First-principles data

According to r²SCAN+rVV10, cesium copper bromide (CsCuBr₃) (C222₁) has a formation energy of -1.11 eV per atom.